According to r2SCAN+D3(BJ), Sn3S2Te4 in P3m1 (on the lattice of Zr3S2Te4) has a mean nearest-neighbor separation of 2.784 Å and an average Sn-site bond length (first coordination sphere) of 2.775 Å. According to r²SCAN, Ba2TiBiSe6 in R-3 (in the Sr2TiBiSe6 lattice) has a mean nearest-neighbor separation of 2.696 Å and a mean distance between the barium site and the 6 closest atoms of 3.369 Å. According to r²SCAN, RuPt4NiSi4 in Amm2 (in the RuPt4NiGe4 lattice) has a mean nearest-neighbor separation of 2.501 Å and an average Si-site bond length (first coordination sphere) of 2.555 Å. At the r²SCAN level, Ba2Li6In in P-3m1 (remark: doubtful: the k-mesh, or the interpolation on it, may be too coarse) shows a mean nearest-neighbor separation of 3.141 Å and a shortest center-to-vertex distance in the Li coordination polyhedron of 3.012 Å.